r2SCAN+rVV10 predicts that one Cl2 molecule in OSG (SiCOH) with two methyl groups per three Si atoms (modeled as Si₂₇C₁₈O₄₅H₅₄) (at the transition state in the bottleneck of one simulation cell, centered 1.57 Å from the nearest atom of the unperturbed glass, shortest contact Cl···H 2.40 Å) (remark: the glass is a bond-switching model; for the intact gas, which may also react with the glass) has a net molecular charge (Bader) of -0.03 e, a molecular bond distance d_mol of 1.985 Å, a max. atomic displ. (host atoms) of 1.81 Å and a deformation energy of the glass of 0.48 eV.